Computed values

[r2SCAN+rVV10] CuPtW [I4mm]: formation energy = 0.09 eV atom⁻¹
[rev-vdW-DF2] WPBi [I4/mmm]: formation energy = -0.04 eV atom⁻¹